Simulation summary

compound; space group; system; theory; remark; result
HF(ads) on bare α-phase MoO3(010); -; associative (non-dissociative) adsorption at 0.77 nm⁻²; RPBE-D3//r2SCAN+rVV10; not checked against measurements; adsorption energy, defined as E(adsorbate/surface) − E(surface) − E(free adsorbate) -0.13 eV
gaseous ZnMe(SiCl3); -; name: methyl(trichlorosilyl)zinc; B2GP-PLYP-D3(BJ)//ωB97X-D3(BJ); not checked against measurements; "vertical ionisation energy (VIE) 9.43 eV; adiabatic IP 8.86 eV; adiabatic electron affinity EA_ad 0.62 eV; VDE (anion) 1.56 eV"
H-covered Si(110) surface, apart from the reacting sites; -; "reaction Si2H6(g) → SiH3* + SiH3* (dissociative adsorption; SiH3 goes to the Ge atom and SiH3 to the Si atom) at two bonded surface atoms (bare Si and bare Ge), 1.25 nm² surface cell"; transition-state theory on HSE06-D3(BJ)//r2SCAN+rVV10; r2SCAN+rVV10 missed its lab check on barriers; "log10 k (s⁻¹) for barrier crossing from the adsorbed state, 800 °C 9.7; log10 k (s⁻¹) for barrier crossing from the adsorbed state, 1000 °C 10.0"
non-crystalline SiO2 with 4.1 surface OH groups per square nanometer; -; "dichlorobis(cyclopentadienyl)hafnium adsorbed on a full inhibitor layer of bis(dimethylamino)dimethylsilane (bound by SiMe2(NMe2)2 + H* → SiC4H12N* + C2H7N; 2.1 per nm²), 1.45 nm² supercell, gas pressure 10 Pa"; transition-state theory on optB88-vdW//r2SCAN+rVV10; "not checked against measurements; one patch of a glass that a learned potential made; the slab has a lower form; with estimated vibrations"; log10(equilibrium coverage) of the molecularly adsorbed species at 250 °C, as a fraction of sites and with reactions neglected -3.5
fcc Ir; Fm-3m; In migration by the vacancy mechanism, path: the lowest for long-range travel, on Ir's site, paired with a vacancy of Ir; DFT (PBEsol); this method missed its lab check; "migration volume ΔV_m = ∂E_m/∂P 3.3 Å³; rate of change of the diffusion barrier with equibiaxial tensile strain in the (111) plane, lowest value over orientations -161 meV/%; strain derivative of the migration barrier for biaxial strain in the (111) plane (tensile positive), maximum over orientations -76 meV/%; smallest signed change in migration barrier per unit tensile strain over all orientations, uniaxial stress along [100] -200 meV/%; upper limit over orientations of the slope of hopping barrier versus tensile strain, uniaxial loading along [100] 69 meV/%"
interstitial C in a stack of amorphous SiO2 between Mo(110) electrodes with 1.8 more O per nm²; -; at interface 1, within the outer electrode plane, coverage 8.9×10¹³ cm⁻²; hybrid DFT (HSE06); "one site in one model; includes a wider rearrangement of the stack; not checked against measurements"; formation energy at the electrode's Fermi level (against graphite) -0.55 eV
hydroxylated (0001) surface of α-Al2O3 at a bridging OH coverage of 15.3 nm⁻²; -; "band of the bend of OH bonded to two Al and Hf (the lower in wavenumber of 2 such; 2 modes per cell) at the reacting site before the step O-HfCl3* + H2O → O-HfCl2(OH)* + HCl (earlier: HfCl4 binds at O-H and loses Cl as HCl), cell area 1.4 nm²"; r2SCAN+rVV10; "not checked against measurements; less sure, as it couples to atoms that were held"; infrared intensity per cell for polarization perpendicular to the surface 8.5 km/mol
amorphous gallium zinc oxide with an atomic Ga:Zn ratio of 1:5; -; "Ga atom (neighbours O at 1.86, 1.86 and 1.87 Å; nearest metal Zn at 2.96 Å; 1.63 Å from the defect) with the most spin in its sphere at an O vacancy (charge +1; the missing O was bonded to 2 Ga and 1 Zn; nearest metals Ga at 1.6 Å, Zn at 2.0 Å, Ga at 2.9 Å, Zn at 3.0 Å and Ga at 3.4 Å)"; DFT (r2SCAN); "a learned potential made the glass; this form is never the stable one in HSE06"; "atomic s spin population ρ_s in the PAW sphere 0.100 electrons; p-projected spin density integrated over the atomic PAW sphere 0.105 electrons; l = 2 spin population in the atom's PAW augmentation sphere 0.008 electrons"
gas-phase dissociative ionization e⁻ + AsMe → As⁺ + CH3 + 2 e⁻; -; -; r2SCAN-D4//ωB97X-D3(BJ); "not checked against measurements; an atom's spin-orbit lowering may be too small"; reaction threshold energy from thermochemistry at 0 K 12.29 eV
copper interstitial in amorphous Na2Si2O5; -; E_F = (E_VBM + E_CBM)/2; DD-PBE0 on r2SCAN geometries; "not checked against measurements; a learned potential made the glass"; preferred charge state 1 e
H-transfer step from adsorbed CH3CH2CH2C to the Mo(110) surface, CH3CH2CH2C* → CH3CH2CHC* + H*; -; -; r2SCAN+rVV10//rev-vdW-DF2; not checked against measurements; reaction energy relative to isolated adsorbed species, without coadsorbate interactions -0.26 eV
amorphous 2:1:2 indium-gallium-zinc oxide; -; "O atom (bonded to 1 In and 3 Zn; 2.92 Å from the defect) at an O vacancy (charge 0; the missing O was bonded to 1 In, 1 Ga and 1 Zn; nearest metals Zn at 1.7 Å, In at 1.8 Å, Ga at 2.4 Å, Zn at 2.9 Å and In at 3.2 Å)"; LAK on r2SCAN geometries; "such values missed their lab check; a learned potential made the glass"; electric quadrupole coupling constant C_Q of the O-17 nucleus -2.36 MHz
gas-phase dissociation SiF2(SMe) → SiF(SMe) + F; -; -; PBE0-D3(BJ)//ωB97X-D3(BJ); not checked against measurements; bond dissociation energy (BDE) at 0 K 4.62 eV
gaseous Mg(O2CH); -; name: (formato)magnesium; CCSD(T)//ωB97X-D3(BJ); not checked against measurements; "vertical ionisation energy (VIE) 7.10 eV; adiabatic IP 6.93 eV; VEA 0.92 eV; adiabatic electron affinity EA_ad 1.05 eV; VDE (anion) 1.26 eV"
amorphous indium gallium oxide with an atomic In:Ga ratio of 1:1; -; "O atom (bonded to 2 In and 1 Ga; 2.60 Å from the defect) at an O vacancy holding two H (charge 0; as two H on metals; the missing O was bonded to 1 In and 2 Ga; nearest metals Ga at 1.9 Å, Ga at 2.0 Å, In at 2.2 Å, In at 3.5 Å and Ga at 3.7 Å)"; DFT (r2SCAN); "such values missed their lab check; a learned potential made the glass"; "electric quadrupole coupling constant C_Q of the O-17 nucleus 5.12 MHz; η_Q 0.50"
amorphous Si3N4 with 4.3 NH2 and 4.3 NH per nm²; -; etch step (*N)3Si(NH2) + H2O(g) → (*N)3Si(OH) + NH3(g) (H2O replacing NH2), at the Si that starts bonded to N at 1.72, N at 1.75, N at 1.77 and N at 1.77 Å, whose 1.72 Å bond breaks, 1.16 nm² cell; rev-vdW-DF2//r2SCAN+rVV10; "not checked against measurements; its edge-sharing tetrahedra may be unusually reactive; one patch of a glass that a learned potential made; one site of one small amorphous model; the surface is metastable, as it has a lower form"; "E(separated products) − E(separated reactants) -0.52 eV; relative energy of the adsorbed product state (separated reactants = 0) -0.74 eV; E_des of the gaseous product 0.22 eV"
InGaZnO4 in the amorphous state; -; Zn atom (bonded to 4 O at 1.98 to 2.01 Å), defect-free, melt-quenched sample 2; HSE06 on r2SCAN geometries; "such values missed their lab check; a learned potential made the glass"; C_Q(⁶⁷Zn) 16.7 MHz
Nb(110) with 3.3 Cl per nm² on its terrace; -; etch step *NbO + *Cl → NbOCl(g) (the Nb is an adatom, and takes Cl from the terrace), 1.23 nm² cell; r2SCAN+rVV10; "not checked against measurements; the open-shell product is less sure"; overall barrier height with desorption, max(E_j − E_i) for state j after state i 5.81 eV
(Gd, Nb) co-doped monoclinic HfO2 (P21/c) with 6.25% Gd and 6.25% Nb on the cation sites; -; fully relaxed Hf28Gd2Nb2O64 supercell, one special quasi-random structure; HSE06 on r2SCAN+rVV10 geometries; not checked against measurements; energy above the polar orthorhombic phase (Pca2_1) -57.7 meV per formula unit
first transition state in the aqueous cleavage of the Si-H bond of Si-H at a corner of a ten-atom cage cut from silicon and capped with H, as on a (111) face (a cluster model of silicon) by OH⁻; -; "3 further explicit waters, etchant at 1 mol/L, associative path; at this point: Si-O forms"; ωB97M-V/SMD//B3LYP-D4; -; "Si-H Wiberg bond order (bond to the leaving group) 0.94; central Si atomic charge (IAO) 0.16 e; IAO atomic charge on the departing H atom -0.10 e; WBI of the forming Si–O bond 0.11"
amorphous InGa3Zn2O8 capped with amorphous Al2O3; -; mean line of the regular Al atoms inside the amorphous Al2O3 in a stack; PBEsol on HSE06 geometries; "one small model of the interface; the frozen core made Al's shifts 12% off in test molecules"; atom-to-atom standard deviation σ of the Al 2p chemical shift (initial state) 0.30 eV
one Co atom on a perfect, vacancy-free 1T-SnS2 ML sheet (freestanding); -; -; RPBE on r2SCAN+rVV10 geometries; not checked against measurements; through-sheet diffusion barrier from where the atom lands 2.08 eV
aqueous [B(C4H4O6)(OH)2]⁻; -; "tetrahedral, singlet, ligand bound by 1 alcohol O and 1 carboxyl O, protonated at alcohol O and carboxyl O; ligand, in any protonation state: L-tartrate"; ωB97M-V/SMD//B3LYP-D4 with no outer waters; -; "intrinsic atomic orbital partial charge on boron 0.90 e; intrinsic atomic orbital charge on the L-tartrate ligand -1.13 e; average net charge per OH⁻ ligand from IAO population analysis -0.38 e; intrinsic atomic orbital (IAO) charge of the most positive hydrogen 0.403 e"
AlAs (aluminium arsenide); F-43m, cubic; under uniaxial tension along [110], all other stress components relaxed; DFT (r2SCAN); -; "transverse strain along [001] at 28.1% tensile strain -17.5 %; transverse strain along [001] at 28.7% tensile strain -18.2 %; transverse strain along [001] at 29.4% tensile strain -18.9 %; transverse strain along [001] at 30% tensile strain -19.5 %; transverse strain along [001] at 31.2% tensile strain -21.3 %"
amorphous gallium zinc oxide with an atomic Ga:Zn ratio of 2:1; -; Ga atom (bonded to 4 O at 1.81 to 1.88 Å), defect-free, melt-quenched sample 2; HSE06 on r2SCAN geometries; "such values missed their lab check; a learned potential made the glass"; ⁷¹Ga QCC (C_Q) -15.3 MHz
Rh(CH2CHCH2)3 on Si-terminated RhSi(011) in the MnP structure, indexed with b < a < c; -; -; rev-vdW-DF2; this method missed its lab check on binding energies; "harmonic Gibbs free energy of adsorption at 10 Pa and 200 °C 0.10 eV; harmonic Gibbs free energy of adsorption at 10 Pa and 300 °C 0.38 eV; harmonic Gibbs free energy of adsorption at 10 Pa and 400 °C 0.67 eV"
HBr-mediated Hf–O bond scission in the HfO2 model cluster Hf(OH)3-OHf(OH)3 in water; -; 3 extra explicit H2O, [preassociated etchant] = 1 M, via initial coordination of the entering group to the metal; ωB97M-V/SMD//B3LYP-D4; "this method missed its lab check; includes the metal's uptake of water; the metal may hold too few waters; forms with a further bridge, which can be much lower, were left out"; "ΔE_elec of the reactant complex vs. separated reactants -188.4 kJ mol⁻¹; ΔE_elec of TS1 (Hf-Br formation) vs. separated reactants -163.7 kJ mol⁻¹; INT electronic energy vs. separated reactants (non-water ligand added to metal, target bond unbroken) -204.2 kJ mol⁻¹; electronic energy of the second transition state (Hf–O bond breaking) with respect to the isolated reactants -144.0 kJ mol⁻¹; electronic energy change from the isolated reactants to the product complex -159.7 kJ mol⁻¹"
hydroxylated hexagonal La2O3(0001), with 10.0 OH per nm²; -; "C atom (in C4H12HfN2; bonded to 3 H and N; one of 4 alike) of the adsorbed product of the step O-H* + O-Hf(NMe2)3* → (O)2Hf(NMe2)2* + HNMe2 (earlier: Hf(NMe2)4 binds at O-H and loses NMe2 as HNMe2), coverage 0.83 per nm²"; PBEsol ΔSCF on r2SCAN+rVV10 geometries; "not checked against measurements; one of several forms of this termination; the surface is metastable, as it has a lower form; the product may have lower forms; a little less sure, as it converged slowly"; C 1s core-level shift with respect to C bound to 3 H and N in gas-phase Hf(NMe2)4 -1.71 eV
Si28B6P4O75 model of BPSG with three B and two P for every 14 Si; -; one Xe atom, deepest energy well in a single cell, centered 2.95 Å from the closest atom of the undisturbed matrix, with a closest contact of 3.18 Å between Xe and O; PBE0-D3(BJ) on r2SCAN+rVV10 geometries; "not checked against measurements; the glass is a bond-switching model"; solution energy (relative to the free gas, negative if bound) -0.15 eV
Ca-substituted Pbca ZrO2 (antipolar orthorhombic), Ca/(all cations) = 3.12%, compensating O vacancy site fraction = 1.56%; -; ε_xx = ε_yy = +2% referred to the polar phase's (001) plane, this phase's own lowest-energy orientation, one SQS realization, Zr31CaO63; r2SCAN+rVV10; not checked against measurements; calculated band-gap energy (counting any defect levels) 4.18 eV
TiSi (titanium monosilicide); Pnma, orthorhombic; off-center H on the Si site; r2SCAN + defect scattering theory; "not checked against measurements; only the initial slope, as a whole at.% may add far less; may not be converged with the cell's size"; "direction-averaged residual resistivity per atomic percent in the dilute limit 74.3 μΩ cm per at.%; a-axis residual resistivity per atomic percent in the dilute limit 77.9 μΩ cm per at.%; Δρ_0,b/c in the dilute limit 80.0 μΩ cm per at.%; dilute-limit defect resistivity per at.% for current along c 64.9 μΩ cm per at.%"
Ce-doped antipolar orthorhombic Pbca Hf0.5Zr0.5O2 with 6.25% of the cation sites occupied by Ce; -; ε_xx = ε_yy = -2% referred to the polar phase's (001) plane, this phase's own lowest-energy orientation, one SQS realization, Hf15Zr15Ce2O64; r2SCAN+rVV10; not checked against measurements; "minimum pseudocubic lattice parameter 4.965 Å; intermediate-length cell edge in the pseudocubic setting 5.165 Å; longest pseudocubic lattice constant 5.266 Å"